V_O defect in the interface region of a-SiO₂ on a-InGaZnO₄, interface model 2, 6.6 Å into the amorphous InGaZnO4 from interface 1, total charge +2, reaction: H in the O vacancy + H on a nearby anion → the vacancy + H2 by HISS (remark: one path at one site in one model; the end is hardly a minimum; not checked against measurements) => reverse barrier 0.01 eV
α-cristobalite SiO2(101) with 4.9 single silanols per nm², etch step (*NH)2(*O)SiF + H(g) → (*NH)(*O)SiHF + *NH• (H• breaking the Si-N back bond, from the Si side; NH in place of two of the site's O neighbours), 1.63 nm² cell by r²SCAN+rVV10 (remark: this method missed its lab check on barriers; semilocal DFT tends to lower or remove radicals' barriers; the product is barely a minimum) => reverse barrier 0.02 eV
Si dangling bond with two Ge back bonds and one Si back bond near the interface between a HfO₂/SiO₂ stack and Si₀.₇₅Ge₀.₂₅(001) strained to the Si lattice constant, 0.6 Å into the Si0.75Ge0.25 from interface 4, the lower (001) face of Si0.75Ge0.25 against SiO2, total charge 0, reaction: Si• + H2 → Si-H + H by HISS (remark: one path at one site in one model; the released atom ends up bonded, not free; an end point may not be fully relaxed; more than one step, with one saddle converged; the path dips below its end; the same calculation in HSE06 missed its lab check) => reverse barrier 0.39 eV
threefold-coordinated Ge atom with three O neighbors and a dangling bond in the vicinity of the nitrided-GeO₂/Ge(001) interface, 5.1 Å into the amorphous GeO2 from interface 1, total charge 0, reaction: Ge• + H2 → Ge-H + H by r²SCAN+rVV10 (remark: one path at one site in one model; the end was held apart, and is no minimum; a doubtful saddle; no saddle lies above both ends; not checked against measurements) => reverse barrier 0.00 eV
regular Si-N bond near the interface of nitrided SiO2 on Si(001), 1.5 Å into the amorphous SiO2 from interface 1, total charge 0, reaction: Si-N + H2 → Si-H + H-N by HSE06 (remark: one path at one site in one model; may include a change elsewhere in the stack; not checked against measurements) => reverse barrier 1.91 eV
GaN(101̄0) fully covered by NH₂ on the top Ga sites and H on the top N sites, one per site, reaction N-GaMe2* + H → N-GaMe* + CH4 (ligand's removal by a hydrogen atom; following N-H* + GaMe3 → N-GaMe2* + CH4; the grafted Ga is bonded to one N and one NH2 of the surface), 0.99 nm² supercell by HSE06-D3(BJ)//r²SCAN+rVV10 (remark: not checked against measurements; a higher saddle may lie on the way; a lower path may exist; its electronic state is in doubt; the saddle covers only part of the step; the saddle may be that of another motion) => reverse barrier height with respect to the products in their adsorbed state 2.40 eV
(2×1) Si(100) with one hydrogen atom chemisorbed on each atom of the surface dimers, etch step (*Si)2(*SiH)Si(OH) + H2O(g) + NH3(g) → (*Si)(*SiH)Si(OH)2 + *SiH + NH3(g) (H2O breaking the Si-Si back bond, with NH3 as the proton's relay), cell area 1.18 nm² by HSE06-D3(BJ)//r²SCAN+rVV10 with a ωB97M-V cluster correction (remark: r2SCAN+rVV10 missed its lab check on barriers; a higher saddle may lie on the way; the saddle covers only a later part of the step; the saddle covers only part of the step) => energy barrier for the back reaction from the adsorbed product complex 1.53 eV
a regular Si-N bond near the interface of Si3N4 on the polar faces of GaN, 1.1 Å into the amorphous Si3N4 from interface 2, the N face, (000-1), of GaN against Si3N4, total charge 0, reaction: Si-N + H2O → Si-OH + H-N by HISS (remark: one path at one site in one model; the bonds that change differ from those named; an end point may not be fully relaxed; may include a change elsewhere in the stack; a higher saddle may be missing; more than one step, with one saddle converged; the path dips below its end; not checked against measurements) => reverse barrier 1.98 eV
clean Ge(001)-2×1, reaction BH3(g) → BH2* + H* (dissociative adsorption) at the two atoms of one dimer (bare Ge and bare Ge), 2.56 nm² cell by RPBE//r²SCAN+rVV10 (remark: r2SCAN+rVV10 missed its lab check on barriers; other bonds change too) => reverse barrier 0.17 eV
SiO₂ on Si₀.₇₅Ge₀.₂₅(001) pseudomorphic to Si, Si dangling bond (backed by two Si and one Ge, a model of the Pb1 centre) near the interface, 1.0 Å into the Si0.75Ge0.25 from interface 1, total charge +1, reaction: Si-H + H on an anion → bare Si + H2 by HSE06 (remark: one path at one site in one model; the H2 is bound to the site; this method missed its lab check) => reverse barrier 0.12 eV
Si dangling bond with two Si and one O back bonds near the interface of Si(001) with a HfO₂/SiO₂ stack, 0.5 Å into the Si from interface 4, the lower (001) face of Si against SiO2, total charge 0, reaction: Si-H + H2O → Si-OH + H2 by r2SCAN (remark: one path at one site in one model; more than one step, with one saddle converged; the products have a lower arrangement; not checked against measurements) => reverse barrier 1.41 eV
vacant O site near the boundary between non-crystalline HfO₂ and non-crystalline InGa₃Zn₂O₈, 0.2 Å into the amorphous HfO2 from interface 1, total charge 0, reaction: the O vacancy + H2 → 2 H on its cations by r2SCAN (remark: one path at one site in one model; the products have a lower arrangement; not checked against measurements) => reverse barrier 0.87 eV